DFT results

CCSD(T)//ωB97X-D3(BJ) predicts that gaseous GeHF3 (name: trifluorogermane) (remark: not checked against measurements) has an adiabatic ionization energy of 13.32 eV, an adiabatic electron affinity of 0.44 eV and an anion vertical detachment energy of 2.91 eV.
PBE0-D3(BJ)//ωB97X-D3(BJ) predicts that gaseous SiBr2I2 (name: dibromodiiodosilane) (remark: not checked against measurements) has an adiabatic ionization energy (the cation is rearranged) of 9.17 eV, a vertical electron affinity of 0.68 eV, an adiabatic electron affinity of 1.72 eV and an anion vertical detachment energy of 2.80 eV.